Calculated properties

r²SCAN run on KNa₂SbF₆ (R3) finished: quadrupole coupling size (Sb) = 308 MHz, highest NQR line (Sb) = 92.3 MHz
r²SCAN run on Yb₂Cu₂O₅ (Pna2₁) finished: computed band gap = 0.36 eV